First-principles data

With DFT (PBEsol), we obtain for the band of the symmetric C-H stretch of CH3 bonded to O (one mode per cell) at the reacting site after the step O-H* + Hf(MeCp)2Me(OMe) → O-Hf(MeCp)Me(OMe)* + MeCpH on (101) surface of α-cristobalite SiO2 with 4.9 Q³ silanols/nm² (1.6 nm² cell) (remark: not checked against measurements; the product may have lower forms; rough, from few k-points) an infrared band strength per cell, summed over the two in-plane axes of 110 km/mol.